When Hf3Zr2C2N3 (space group #160) (under biaxial strain of +1.6% in the (0001) plane, other dimensions fixed) is calculated with PET-OMAD-S (machine-learned potential), the E_strained − E_unstrained is 10.18 meV atom⁻¹ and the average in-plane normal stress (+ tensile, − compressive) is 8.298 GPa. When hexagonal-diamond Ge (space group P63/mmc) (+3% uniaxial strain along [11-20], other dimensions held) is calculated with PBE, the E_strained − E_unstrained is 7.095 meV atom⁻¹ and the σ (uniaxial, tension positive) is 3.385 GPa. When rutile TiO2 ((110) biaxial strain, ε = -1.5%) is calculated with PBEsol, the E_strained − E_unstrained is 9.323 meV atom⁻¹ and the average in-plane normal stress (+ tensile, − compressive) is -9.937 GPa. When ScCuS2 (space group #156) (under uniaxial strain of -0.8% in the [0001] direction) is calculated with RPBE, the E_strained − E_unstrained is 0.456 meV atom⁻¹ and the σ (uniaxial, tension positive) is -0.871 GPa. When Ba2Bi2O5 (space group #14) ((001) biaxial strain, ε = -2.4%) is calculated with PBE, the E_strained − E_unstrained is 7.737 meV atom⁻¹ and the average in-plane normal stress (+ tensile, − compressive) is -2.477 GPa. We ran PBEsol on Na3AlCSe (space group Ima2) (+1% biaxial strain in the (001) plane) and found that its E_strained − E_unstrained is 0.568 meV atom⁻¹ and its average in-plane normal stress (+ tensile, − compressive) is 0.558 GPa. When Ta2WC3 (space group #12) (under uniaxial strain of -1.2% in the [010] direction) is calculated with PBEsol (remark: doubtful), the E_strained − E_unstrained is 2.286 meV atom⁻¹. We ran GFN1-xTB (tight binding) on alpha-Si3N4 (space group #159) (under uniaxial strain of -3% in the [1-100] direction, other dimensions fixed) (remark: doubtful: it includes the strain energy of another functional's geometry) and found that its E_strained − E_unstrained is 46.80 meV atom⁻¹.